With LDA, we obtain for a two-dimensional (2D) nanosheet of monoclinic S$_{3}$Sb$_{2}$ in P2$_{1}$/c, monoclinic (1-layer slab) a CBM depth below vacuum of 3.68 eV.
Calculations on a two-dimensional (2D) nanosheet of rhombohedral CI$_{2}$Y$_{2}$ in R-3m, rhombohedral (1-layer slab) with rSCAN yield a CBM depth below vacuum of 4.57 eV.